lead zirconate (Pnma); r2SCAN shifted to the HSE06 gap; a-axis refractive index at 589 nm: 2.45; refractive index for 589 nm light polarised parallel to the b-axis: 2.47; real part of the refractive index for E ∥ c at 589 nm: 2.47; vs experiment: PbZrO3 (Pbam): refractive index 2.16 (at 589 nm, least principal value), refractive index 2.2 (at 589 nm, greatest principal value)